First-principles data

## low-cristobalite SiO2 (101) facet terminated by single silanols at 4.9/nm², O atom (in CHFeO2; bonded to C and Fe; accepting an H bond from O; one of 2 alike) of the adsorbed product of the step O-Fe(C5H5)* + HCOOH → O-Fe(O2CH)* + CpH (earlier: FeCp2 binds at O-H and loses Cp as CpH), areal coverage of 0.61 per square nanometer
r²SCAN ΔSCF on r²SCAN+rVV10 geometries results
remark: not checked against measurements; the product may have lower forms
O 1s BE shift, initial-state part (reference: O bonded to C in gas-phase HCOOH): 0.56 eV